{"formula": "Si3GeSn2", "sg": "P3m1", "case": "(11-20) facet, 6.2 Å film with H-terminated surfaces", "xc": "PBE+D3", "theoretical band gap [eV]": 1.49}
{"formula": "PdNi3Si4", "sg": "Pm", "case": "Fe at the Ni position (Fe_{Ni}) (site 3 of 3), substituted fraction x = 1/12", "xc": "PBEsol", "lattice constant a [Å]": 5.258, "lattice constant b [Å]": 3.302, "lattice constant c [Å]": 5.758, "mean distance from the doped site to its 10 nearest neighbours [Å]": 2.487, "change in volume per atom [%]": -0.133}
{"formula": "NaBiF6", "sg": "Fm-3m", "case": "(001) surface, 8.6 Å film", "xc": "PBEsol", "electron affinity [eV]": 6.96}
{"formula": "Ba4Zr2HfTiO12", "sg": "I4mm", "case": "N substituting for O (site 5 of 5), 8.33% N", "xc": "PBEsol", "net spin moment of the cell [μB]": 0.999, "largest spin moment on one atom [μB]": 0.468}
{"formula": "ordered Hf0.5Zr0.5O2", "sg": "I41/a", "xc": "PBEsol", "lattice constant a [Å]": 5.048, "lattice constant c [Å]": 10.31, "density [g/cm³]": 8.439, "mean distance to the nearest neighbour [Å]": 2.060, "shortest distance between two atoms [Å]": 2.056}
{"formula": "Sr2PbAl3Ge3H3", "sg": "R3", "xc": "MS2", "electron effective mass [electron masses]": 0.27}
{"formula": "TiGe2O6", "sg": "C2", "case": "(001) facet, slab thickness = 17.3 Å", "xc": "PBEsol+U", "remark": "doubtful: it includes the strain energy of another functional's geometry", "surface energy [J/m²]": 0.58}
{"formula": "ordered Ta0.5Nb0.5C", "sg": "P4/mmm", "case": "Ti at the Ta position (Ti_{Ta}), 12.5% Ti substitution", "xc": "r2SCAN", "density of states within about 0.4 eV of the Fermi level [states/eV per atom]": 0.322}